First-principles data

Task: estimate the PBEsol ΔSCF on r2SCAN+rVV10 geometries result for a surface O atom (bonded to H and Si, and to B of the adsorbate; donating an H bond to O; 0.1 Å below the adsorbate-free surface's top heavy atom) beside intact adsorbed BF3 on alpha-quartz SiO<sub>2</sub>(0001) bearing 9.7 geminal silanol groups per square nanometer (coverage = 0.70/nm2) (remark: its lab check passed, but had no case like this).
Answer: O 1s XPS peak position on a binding-energy scale zeroed at the adsorbate-free surface's vacuum level and calibrated with one measured line 539.40 eV and O 1s core-level shift with respect to the substrate line 1.42 eV

Task: estimate the PBEsol on rescaled r2SCAN geometries result for C bound to the Sc vacancy in intermetallic Al<sub>3</sub>Sc [Pm-3m] (C adjacent to 4 Al and 1 Sc, including the cost of creating the vacancy, CH<sub>4</sub> as C source with H<sub>2</sub> as by-product, elemental reservoir for the removed Sc) (remark: not checked against measurements; a site further from the vacancy may bind it more).
Answer: solution energy without ZPE correction 5.04 eV and energy of solution corrected for zero-point vibrations using r2SCAN frequencies 4.49 eV

Q: What does r2SCAN+rVV10 give for wurtzite AlN with Ga on 4.17% of the cation sites and Y on 4.17% of the cation sites (stress-free, one quasi-random Al44Ga2Y2N48 cell, single domain) (remark: not checked against measurements)?
A: The piezoelectric modulus e<sub>33</sub> is 1.55 C m⁻², the piezoelectric modulus e<sub>31</sub> is -0.61 C m⁻², the piezoelectric modulus e<sub>15</sub> is -0.35 C m⁻² and the effective piezoelectric stress coefficient e<sub>31</sub>,f of a clamped film is -1.10 C m⁻².

Q: What does LAK on r2SCAN geometries give for an In atom (bonded to 6 O at 2.07 to 2.55 Å) in amorphous InGaZnO<sub>4</sub> generated with a cooling rate of 270 K/ps (sample 3, generated by quenching, no defect introduced) (remark: such values missed their lab check, which had only other elements; a learned potential made the glass; the sign means little, as η is near 1)?
A: The ¹¹⁵In quadrupolar coupling constant C_Q is 251 MHz.

Q: What does r2SCAN give for an isolated [2-1-10] wire in vacuum, 0.63 nm in diameter, of Os [P6<sub>3</sub>/mmc] (periodic cell containing 6 atoms) (remark: this method missed its lab check on elements' work functions)?
A: The work function Φ is 4.80 eV.

Task: estimate the r2SCAN molecular dynamics result for the recoil ejection of OH from the surface of hydroxylated α-Al2O3(0001), with 15.3 bridging OH per nm² (8.56 eV center-of-mass recoil of OH along the outward normal, with its O atom 0.86 Å below the highest atom and 2 O-Al bonds to the substrate, cell area 1.37 nm², T = 0 K, one trajectory) (remark: the fragment may still share charge with the slab where its flight was stopped).
Answer: sum of the sphere-projected local magnetic moments on the OH at 49.03 fs 0.00 μ_B and sum of the sphere-projected local magnetic moments on the OH at 57.86 fs 0.00 μ_B

Task: estimate the HSE06 on r2SCAN+rVV10 geometries result for a stack of MoSe2, MoSe2 and WSe2 (bottom to top) in AbA CaC BcB stacking (stacking order: bottom → top, anions: uppercase, in-plane lattices: strained to match) (remark: not checked against measurements).
Answer: valence band maximum at the Γ point with respect to the top-surface vacuum level -5.371 eV, fraction of the VBM probability density in layer 1 from the bottom 18 %, fraction of the VBM probability density in layer 2 from the bottom 54 %, fraction of the VBM probability density in layer 3 from the bottom 27 %, CBM at K vs. vacuum (top surface) -3.741 eV and layer-projected weight of the conduction band minimum (CBM) on layer 1 from the bottom 0.00 %

Task: estimate the optB86b-vdW result for a heterobilayer with WS<sub>2</sub> on top of polar CuBiP<sub>2</sub>S<sub>6</sub> (2×2-on-1×1 heterostructure, misfit strain in the polar layer, its Cu side in contact, its dipole directed toward WS<sub>2</sub>) (remark: not checked against measurements).
Answer: valence band maximum of WS<sub>2</sub> relative to the vacuum level below the polar layer -6.094 eV, CBM of WS<sub>2</sub> relative to the CBM of the polar layer 0.142 eV and conduction-band minimum (CBM) energy of WS<sub>2</sub>, with the vacuum level below the polar layer set to zero -4.223 eV